Calculated properties

- Ni6GeO8 in Fm-3m, cubic: r2SCAN+U total magnetic moment per atom 0.0 Bohr magnetons per atom
- GaSiO2 in P-6m2, hexagonal: r2SCAN total magnetic moment per atom 0.0 Bohr magnetons per atom
- Ni3AlSn in P4/nmm, tetragonal: r2SCAN total magnetic moment per atom 0.0 Bohr magnetons per atom
- V2OCl4 in C2/m, monoclinic: r2SCAN+U+rVV10 (remark: the magnetic order is undecided) total magnetic moment per atom 0.6 Bohr magnetons per atom
- LaCu5Si in P2_1/c, monoclinic: r2SCAN total magnetic moment per atom 0.0 Bohr magnetons per atom
- LaAu2InO4 in P4mm, tetragonal: r2SCAN total magnetic moment per atom 0.0 Bohr magnetons per atom
- ZnHfO3 in P6_3mc, hexagonal: r2SCAN total magnetic moment per atom 0.0 Bohr magnetons per atom
- PtSnO4(CO2) in I4/m, tetragonal: r2SCAN+rVV10 total magnetic moment per atom 0.0 Bohr magnetons per atom
- Hf3W2Tc4Zn in P4mm: r2SCAN total magnetic moment per atom 0.0 Bohr magnetons per atom
- BiMoO4 in Pna2_1, orthorhombic: r2SCAN+U total magnetic moment per atom 0.0 Bohr magnetons per atom
- Ba2BiCoO5 in Pnma, orthorhombic: r2SCAN+U total magnetic moment per atom 0.0 Bohr magnetons per atom
- Yb2MoN4 in P2_1/c, monoclinic: r2SCAN total magnetic moment per atom 0.0 Bohr magnetons per atom
- Al2SbAs in I-42d, tetragonal: r2SCAN total magnetic moment per atom 0.0 Bohr magnetons per atom
- Nb3Cu in Pm-3n, cubic: r2SCAN (remark: the magnetic order is undecided) total magnetic moment per atom 0.1 Bohr magnetons per atom
- MnTcO3 in Pnma, orthorhombic: r2SCAN+U total magnetic moment per atom 0.0 Bohr magnetons per atom
- Cs2Pb5B4Se12 in P1, triclinic: r2SCAN+rVV10 total magnetic moment per atom 0.0 Bohr magnetons per atom